{"compound": "ScNbC2", "space_group": "P63/mmc", "system": "La substituting for Sc, 1 in 8", "method": "PET-OMat-S (machine-learned potential)", "substitution energy E_sub [eV]": 1.39}
{"compound": "TiRuSi", "space_group": "Pnma, No. 62", "system": "substitutional Ge on the Si site (GeSi), on 1 of 8 sublattice sites", "method": "GGA-PBEsol", "substitution energy E_sub [eV]": 0.65}
{"compound": "ScV3Ru4", "space_group": "P4/mmm, No. 123", "system": "substitutional Ti on the vanadium site (Ti_V) (site 2 of 3), on 1 of 12 sublattice sites", "method": "PET-OMat-S (machine-learned potential)", "substitution energy E_sub [eV]": -1.07}
{"compound": "Ti2Ga", "space_group": "I4/mmm, No. 139", "system": "substitutional Si on the Ga site (SiGa), on 1 of 9 sublattice sites", "method": "BEEF-vdW", "remark": "doubtful: it includes the strain energy of another functional's geometry", "substitution energy E_sub [eV]": -0.39}
{"compound": "ordered Hg0.8Zn0.2Se0.2Te0.8", "space_group": "I-4, No. 82", "system": "substitutional Cd on the Hg site (CdHg), on 1 of 12 sublattice sites", "method": "GGA-PBEsol", "substitution energy E_sub [eV]": -0.51}
{"compound": "monoclinic FeAsO4", "space_group": "P21/c", "system": "Ti substituting for Fe, 1 in 8", "method": "r²SCAN", "remark": "not the ground state; doubtful", "substitution energy E_sub [eV]": -4.52}
{"compound": "Hf2CN", "space_group": "I4_1/amd, No. 141", "system": "substitutional O on the N site (ON), on 1 of 8 sublattice sites", "method": "r2SCAN+D3(BJ)", "remark": "doubtful: it includes the strain energy of another functional's geometry", "substitution energy E_sub [eV]": -1.38}
{"compound": "Ga2B2P3Sb", "space_group": "P1", "system": "Te substituting for P (site 2 of 6), 1 in 12", "method": "GGA-PBEsol", "remark": "doubtful", "substitution energy E_sub [eV]": 1.78}
{"compound": "ScCu2InO4", "space_group": "C2/m", "system": "Cd substituting for Cu (site 2 of 3), 1 in 8", "method": "r2SCAN+rVV10", "substitution energy E_sub [eV]": 0.59}
{"compound": "kagome metal KV3Sb5", "system": "substitutional Ga on the Sb site (Ga_Sb) (6-fold site), on 1 of 15 sublattice sites", "method": "r2SCAN+rVV10", "remark": "doubtful: it includes the strain energy of another functional's geometry", "substitution energy E_sub [eV]": -0.11}
{"compound": "Ca5SbP2", "space_group": "Fmmm, No. 69", "system": "substitutional Te on the P site (TeP), on 1 of 8 sublattice sites", "method": "r²SCAN", "substitution energy E_sub [eV]": 0.00}
{"compound": "X1-Lu2SiO5", "system": "substitutional H on the O site (HO) (site 2 of 5), on 1 of 20 sublattice sites", "method": "HSE", "substitution energy E_sub [eV]": 6.75}
{"compound": "MnIn2GeO6", "space_group": "R3", "system": "Sb substituting for Mn, 1 in 4", "method": "DFT-LDA", "remark": "doubtful: it includes the strain energy of another functional's geometry", "substitution energy E_sub [eV]": 3.12}
{"compound": "CaNi4Au8", "space_group": "C2/m, No. 12", "system": "substitutional Cu on the Au site (CuAu) (14-fold site), on 1 of 16 sublattice sites", "method": "r2SCAN+SOC", "remark": "doubtful: it includes the strain energy of another functional's geometry", "substitution energy E_sub [eV]": 0.26}
{"compound": "AlB2", "space_group": "P6/mmm", "system": "As substituting for Al, 1 in 18", "method": "HSE", "remark": "doubtful: it includes the strain energy of another functional's geometry", "substitution energy E_sub [eV]": 3.49}
{"compound": "LaIrSn", "space_group": "P31m, No. 157", "system": "substitutional As on the Sn site (AsSn), on 1 of 9 sublattice sites", "method": "HSE", "substitution energy E_sub [eV]": -0.23}
{"compound": "ScPdNiSi3", "space_group": "C2/m, No. 12", "system": "substitutional Ag on the Pd site (AgPd), on 1 of 8 sublattice sites", "method": "r²SCAN", "substitution energy E_sub [eV]": 1.60}
{"compound": "PtTa2S4Se2", "system": "Cl substituting for Se in a sheet, 1 in 10", "method": "HSE", "remark": "doubtful: it includes the strain energy of another functional's geometry", "substitution energy E_sub [eV]": -0.17}
{"compound": "B2PSb", "space_group": "R3m", "system": "Ge substituting for P (site 2 of 2), 1 in 18", "method": "SOGGA", "remark": "doubtful: it includes the strain energy of another functional's geometry", "substitution energy E_sub [eV]": 0.52}
{"compound": "ordered HfS1.2Se0.8", "space_group": "C2/m, No. 12", "system": "substitutional Sb on the Se site (SbSe) (site 1 of 2), on 1 of 12 sublattice sites", "method": "rev-vdW-DF2", "remark": "doubtful: it includes the strain energy of another functional's geometry", "substitution energy E_sub [eV]": 2.69}
{"compound": "ordered Cd0.25Hg0.75Se0.75Te0.25", "space_group": "R3m, No. 160", "system": "substitutional Bi on the Hg site (BiHg), on 1 of 12 sublattice sites", "method": "rev-vdW-DF2", "remark": "doubtful: it includes the strain energy of another functional's geometry", "substitution energy E_sub [eV]": 0.47}
{"compound": "RbAgC2", "space_group": "P4/mmm, No. 123", "system": "substitutional Cs on the Rb site (CsRb), on 1 of 8 sublattice sites", "method": "r2SCAN+D4", "substitution energy E_sub [eV]": 0.03}
{"compound": "Fr4TlF5", "space_group": "I4, No. 79", "system": "substitutional O on the F site (OF) (5-fold site), on 1 of 15 sublattice sites", "method": "r²SCAN", "substitution energy E_sub [eV]": 3.80}
{"compound": "HfTi4NbN6", "space_group": "P4/mmm", "system": "Mn substituting for Ti (site 2 of 2), 1 in 16", "method": "r²SCAN", "remark": "doubtful: it includes the strain energy of another functional's geometry", "substitution energy E_sub [eV]": 3.85}